DFT results

1. GaAlSb2 (P-4m2), Cr on Ga's site, an ordered alloy: DD-RSH-CAM distance from the Cr atom to its nearest neighbour, Sb (charge 0) 2.69 Å, displacement of the Cr atom from the lattice site (charge 0) 0.09 Å, distance from the Cr atom to its nearest neighbour, Sb (charge -1) 2.70 Å, displacement of the Cr atom from the lattice site (charge -1) 0.03 Å